Calculated properties

Q: What does DFT-r2SCAN give for LaGaSe2(110) surface (Cmcm) (thickness t = 8.2 Å)?
A: The electron work function is 4.1 eV.

Task: estimate the DFT-PBEsol result for Co3Al4(11-20) surface (R3m) (thickness t = 4.1 Å).
Answer: electron work function 4.2 eV

Task: estimate the optB88-vdW result for a sheet of TaW4S8Se2 (Cm) (2L).
Answer: electron work function 5.8 eV

Q: What does DFT-HSE06 give for a (110) film of Ca5ZnIn4 (about 8 Å thick, with Al for the outermost In)?
A: The electron work function is 3.4 eV.

Task: estimate the r2SCAN+SOC result for TiNbCN(110) surface (I4_1md) (thickness t = 6.1 Å).
Answer: electron work function 3.6 eV

Q: What does DFT-r2SCAN give for Pt5Al(110) surface (P4/mmm) (thickness t = 5.9 Å)?
A: The electron work function is 5.4 eV.

Task: estimate the DFT-r2SCAN result for the (110) surface of ZrTi2V2N5 (I4/mmm) (8.5 Å film).
Answer: electron work function 2.8 eV

Task: estimate the DFT-r2SCAN result for InGeTe2(11-20) surface (R-3m) (thickness t = 4.3 Å) (remark: doubtful).
Answer: electron work function 4.4 eV

Task: estimate the HISS result for scandium monosulfide(10-10) surface (P6_3/mmc) (thickness t = 9.2 Å).
Answer: electron work function 3.4 eV

Q: What does DFT-HSE06 give for Pt2NiGe4(11-20) surface (R-3m) (thickness t = 9.8 Å) (remark: doubtful: the cells may differ in a second way, such as a distortion that only some of them made, so their differences needn't come from the stated change)?
A: The electron work function is 4.9 eV.

Task: estimate the DFT-PBEsol result for ZrNi3Ge2(10-10) surface (P6_3/mmc) (thickness t = 3.4 Å).
Answer: electron work function 4.5 eV

Task: estimate the DFT-PBEsol result for Y4PdAg2Ga(10-10) surface (R-3m) (thickness t = 7.2 Å).
Answer: electron work function 3.2 eV

Task: estimate the DFT-r2SCAN result for Sc6Sb5Te(010) surface (C2/m) (thickness t = 18.5 Å).
Answer: electron work function 4.0 eV

Task: estimate the DFT-PBEsol result for La6Co2N(010) surface (C2/m) (thickness t = 7.7 Å).
Answer: electron work function 2.5 eV

Measurements on Pd (Fm-3m) find a work function of 5.12 eV (given as chemical potential of solid metal).
Q: What does DFT-HSE06 give for palladium(0001) surface (R-3m) (thickness t = 13.6 Å)?
A: The electron work function is 5.4 eV.

Task: estimate the DFT (LDA) result for Pd2AgSn(110) surface (Fm-3m) (thickness t = 6.8 Å).
Answer: electron work function 5.0 eV